| Crystal | Symmetry | Case | Theory | Atomic volume [Å^3/atom] |
|---|---|---|---|---|
| SrIrCd4 | Pmma | (001) biaxial strain, ε = +3% | PET-MAD-S 1.6 (machine-learned potential) | 24.4 |